MgSiAs2(110)/AgGaS2(110) junction by r2SCAN+rVV10 with dielectric-dependent hybrid r2SCAN band edges (remark: not checked against measurements) -> valence offset (film less substrate) 0.87 eV, conduction offset (film less substrate) 0.20 eV